Calculated properties

cobalt (#194), [-12-10]-oriented step edge on the (10-10) face, unreconstructed, terrace ending in a close pair of planes, one layer high, from the vicinal (20-21) surface with terraces 7.9 Å wide, lowest-energy edge termination in PBEsol, whose least coordinated atom is Co with 8 neighbours by LDA on rescaled PBEsol geometries (remark: such dipoles came out smaller than the few measured ones) → step dipole moment per period (positive if it lowers the work function) -0.028 D
W (Im-3m), step along [-111] on the (211) surface, unreconstructed, one layer high, from the vicinal (312) surface with terraces 6.7 Å wide by LDA on rescaled PBEsol geometries (remark: such dipoles came out smaller than the few measured ones) → step dipole moment per period (positive if it lowers the work function) -0.047 D